{"compound": "Gd2FeI2", "space_group": "R-3m", "method": "r2SCAN+rVV10", "formation energy per atom [eV per atom]": -0.72}
{"compound": "Bi2MgHfO6", "space_group": "R3", "method": "DFT (r2SCAN)", "total magnetic moment per atom [μB/atom]": 0.00}
{"compound": "RbAu3S2", "space_group": "P-3m1", "method": "DD-r2SCANH with spin-orbit coupling", "calculated E_g [eV]": 2.58}
{"compound": "Ca2Pd3Be", "space_group": "P63/mmc", "method": "DFT (r2SCAN)", "cell volume per atom [Å³/atom]": 17.7}
{"compound": "AcFe2P2", "space_group": "I4/mmm", "method": "r2SCAN+rVV10", "formation energy per atom [eV per atom]": -0.88}
{"compound": "ordered Na0.25Li0.75Cl", "space_group": "Pm-3m", "method": "r2SCAN0", "calculated E_g [eV]": 8.56}
{"compound": "NaMoF4", "space_group": "P2/c", "method": "DFT (PBE)", "formation energy per atom [eV per atom]": -2.44}
{"compound": "CuCdPd2O4", "space_group": "P42/mmc", "method": "DFT (r2SCAN)", "formation energy per atom [eV per atom]": -0.78}
{"compound": "LuHfTaO6", "space_group": "P-1", "method": "hybrid DFT (HSE06)", "total magnetic moment per atom [μB/atom]": 0.00}
{"compound": "orthorhombic copper germanate", "method": "DFT (PBEsol)", "frontier d-band width [eV]": 1.13, "maximum hopping amplitude t_max of the frontier d bands [eV]": 0.196, "electronic dimensionality from the connectivity of the dominant hopping integrals": 1, "variation in orbital energy among the frontier d orbitals [eV]": 0.00}
{"compound": "Fe3VO6", "space_group": "Pna21", "method": "hybrid DFT (HSE06)", "calculated smallest direct band-gap energy E_g,dir [eV]": 1.96, "ρ_calc [g/cm³]": 4.93}
{"compound": "SrNiRuB2", "space_group": "P4/nmm", "method": "DFT (r2SCAN)", "ρ_calc [g/cm³]": 5.76, "decomposition energy ΔE_d (compound minus competing phases) [meV/atom]": 152, "E_coh per atom [eV per atom]": 5.30, "density of states at the Fermi level [per eV per atom]": 0.55}
{"compound": "EuAu2InO4", "space_group": "P2/m", "method": "DFT (r2SCAN)", "ρ_calc [g/cm³]": 9.30, "decomposition energy ΔE_d (compound minus competing phases) [meV/atom]": 84, "E_coh per atom [eV per atom]": 4.41, "density of states at the Fermi level [per eV per atom]": 0.04}
{"compound": "BaMnTe2", "space_group": "P4/nmm", "method": "r2SCAN+rVV10", "formation energy per atom [eV per atom]": -1.27}
{"compound": "Ti2Ni2InSb", "space_group": "P-4m2", "method": "DFT (r2SCAN)", "ρ_calc [g/cm³]": 7.25, "E_coh per atom [eV per atom]": 4.48}
{"compound": "Ni2SnSi", "space_group": "Pmmn", "method": "DFT (r2SCAN)", "ρ_calc [g/cm³]": 7.51, "decomposition energy ΔE_d (compound minus competing phases) [meV/atom]": 99, "E_coh per atom [eV per atom]": 4.61, "density of states at the Fermi level [per eV per atom]": 0.41}